Ba$_{4}$C$_{4}$BrCl (C2, monoclinic)
functional: r²SCAN
energy relative to the composition-weighted average of Ba$_{2}$C$_{2}$Br and Ba$_{2}$C$_{2}$Cl in their C2/c forms: 2.081 meV/atom